According to r2SCAN+rVV10, La2SnP (Cmcm) has a La 5d electron count per atom (filled states) of 2.1, a La 4f electron count per atom (filled states) of 0.1, an EF-referenced center of mass of the occupied La 4f partial DOS of -1.84 eV, a Sn 5s electron count per atom (filled states) of 1.3, an EF-referenced center of mass of the occupied Sn 5s partial DOS of -7.32 eV and a Sn 5p electron count per atom (filled states) of 2.7.
According to DFT (r2SCAN), BiMgO(PO4) (P2_1/c) has a Bi 6s electron count per atom (filled states) of 1.8, an occupied Bi 6s band centre relative to the VBM of -7.72 eV, a Bi 6p electron count per atom (filled states) of 1.3, an occupied Bi 6p band centre relative to the VBM of -3.24 eV, a P 3p electron count per atom (filled states) of 1.0 and an occupied P 3p band centre relative to the VBM of -5.12 eV.